crystal & space group & functional & formation energy from the elements [eV per atom] & lab value \\
\hline
Ti3O3N2 & Cmcm, #63 & PBEsol & -2.44 & - \\
HfK2S2F2 & Pbam, #55 & r2SCAN+rVV10 & -2.60 & - \\
TiCs2S3 & I4mm, #107 & r²SCAN & -1.43 & - \\
PtBaGe3 & I4mm, #107 & r²SCAN & -0.68 & - \\
Ca3P2 & C2/m & r²SCAN & -1.33 & Ca3P2 (phase not stated): formation enthalpy = -125 kcal/mol (298 K) \\
InOCl (indium oxychloride) & Pmmn, #59 & rev-vdW-DF2 & -1.51 & - \\
PbAg2Ra2 & Immm, #71 & r2SCAN+rVV10 & -0.35 & - \\
Zn2NbGe & I4/mmm, #139 & r²SCAN & -0.15 & - \\
CrLiSe2 & I4_1/amd, #141 & r2SCAN+rVV10 & -0.98 & - \\
BiBaK2H & P4/mmm, #123 & r²SCAN & -0.67 & - \\
Ir2Tc & I4/mmm, #139 & r²SCAN & -0.18 & - \\
InCa2Li & Fm-3m, #225 & PBE & -0.32 & - \\